{"formula": "In2 Pd1 Zr1", "sg": "Cmcm", "xc": "LDA", "density of states N(E) averaged over approximately EF ± 0.2 eV [states/eV per atom]": 0.604}
{"formula": "Pb1 Pd1 Ti1", "sg": "F-43m", "case": "Ga on the Pb site (GaPb), substituted fraction x = 1/8", "xc": "r²SCAN", "remark": "doubtful", "net μ_spin per cell [μB]": 0.407, "highest spin moment of any atom [μB]": 0.094}
{"formula": "O6 Sc1 Sr2 Zr1", "sg": "P21/c", "case": "(010) face, 8.7 Å thick film", "xc": "r²SCAN", "density of states N(E) averaged over approximately EF ± 0.2 eV [states/eV per atom]": 1.000}
{"formula": "HfTe2Cl2", "sg": "C2/m", "xc": "r²SCAN", "remark": "doubtful: it includes the strain energy of another functional's geometry", "formation energy [eV/atom]": -1.25}
{"formula": "Hf1 S1 Se9 Sn4", "case": "two-dimensional crystal", "xc": "r²SCAN", "cell length a [Å]": 3.805, "b-axis length [Å]": 16.66, "thickness d from the bottommost to the topmost atom [Å]": 3.338}
{"formula": "Ca2HFBrCl", "sg": "I212121", "xc": "SevenNet-0+D3(BJ) (machine-learned potential)", "remark": "doubtful: it relaxed to a cell whose proportions differ from the given one's by over 8%", "formation energy [eV/atom]": -2.42}
{"formula": "monoclinic LaTaO4", "sg": "P21/c", "case": "Y on the La site (YLa), Y doping level: 25%", "xc": "PBE0", "calculated maximum gap around the Fermi energy [eV]": 5.848, "calculated electronic gap between occupied and empty levels [eV]": 5.848}
{"formula": "As1 Nb1 Ni1", "sg": "Pnma", "case": "(001) face, 3.6 Å thick film", "xc": "SG4", "remark": "doubtful: it includes the strain energy of another functional's geometry", "surface formation energy [J/m^2]": 2.01}
{"formula": "Hf3 Mo1 V8", "sg": "Cm", "case": "neutral vacant Hf site (Va_Hf) (next to 3 Hf, 1 Mo and 12 V), 36-atom cell, μi = μi(pure element)", "xc": "PBEsol", "remark": "doubtful: it relaxed to a cell whose proportions differ from the given one's by over 8%", "defect formation enthalpy ΔHf [eV]": 4.37}
{"formula": "Al1 Ga1 Pd4 S6", "sg": "P1", "xc": "PET-MAD-S 1.6 (machine-learned potential)", "bulk modulus B [GPa]": 81}
{"formula": "As1 Ga3 P2", "sg": "R3", "case": "Sb on the As site (SbAs) (site 1 of 2), substituted fraction x = 1/4", "xc": "LDA", "calculated maximum gap around the Fermi energy [eV]": 0.715, "calculated electronic gap between occupied and empty levels [eV]": 0.715}
{"formula": "La2SbSe", "sg": "R-3m", "xc": "r²SCAN+SOC", "remark": "doubtful: it includes the strain energy of another functional's geometry", "formation energy [eV/atom]": -1.91}
{"formula": "TiRu2Ge", "sg": "Fm-3m", "case": "(110) surface, 6.4 Å film", "xc": "PBEsol", "vacuum work function [eV]": 4.47}
{"formula": "C1 Cd1 N2", "sg": "R-3m", "case": "(10-10) face, 4.1 Å thick film", "xc": "r²SCAN", "vacuum work function [eV]": 5.37}
{"formula": "O4 Sr2 Tc1", "sg": "I4/mmm", "case": "(001) face, 12.8 Å thick film", "xc": "HLE17", "remark": "doubtful: the run may have ended in a false, metastable or unconverged electronic or spin state", "vacuum work function [eV]": 3.23}
{"formula": "TiMo2RuN4", "sg": "P-3m1", "case": "B substituting for N (next to 3 Mo and 3 Ru), 1 in 16", "xc": "r²SCAN", "density of states N(E) averaged over approximately EF ± 0.4 eV [states/eV per atom]": 0.547}
{"formula": "Co1 Cu2 Ru1", "sg": "P4/mmm", "case": "(110) face, 7.1 Å thick film", "xc": "HSE06", "calculated band gap [eV]": 0.00}
{"formula": "Al1 Ga2 In1 P4", "sg": "I-4", "case": "Zn on the Al site (ZnAl), substituted fraction x = 1/5", "xc": "HSE06", "remark": "doubtful: it includes the strain energy of another functional's geometry", "substitution energy [eV]": 1.87}
{"formula": "PtCu2Al2", "sg": "P3m1", "case": "(11-20) surface, 8.1 Å film", "xc": "r²SCAN-L", "calculated band gap [eV]": 0.00}
{"formula": "Ba1 Nb1 O8 P2", "sg": "P-3m1", "case": "Si on the P site (SiP), substituted fraction x = 1/6", "xc": "PBEsol", "density of states N(E) averaged over approximately EF ± 0.4 eV [states/eV per atom]": 0.332}
{"formula": "F2 Mg1 Mn1 O8 P2 V1", "sg": "P-1", "xc": "r²SCAN", "cell length a [Å]": 5.120, "b-axis length [Å]": 5.389, "c [Å]": 7.220}
{"formula": "Hg1 I1 Sb1 Te1", "sg": "Cm", "case": "(010) face, 6.4 Å thick film", "xc": "rVV10", "IP [eV]": 5.07}
{"formula": "Ca2 O3 Sr1", "sg": "P-3m1", "case": "(10-10) face, 12.0 Å thick film", "xc": "LDA", "electron affinity [eV]": 2.65}
{"formula": "La3 Ni1 Pd2 Sn3", "sg": "P31m", "case": "Sb on the Sn site (SbSn), substituted fraction x = 1/9", "xc": "r²SCAN+rVV10", "substitution energy [eV]": -0.06}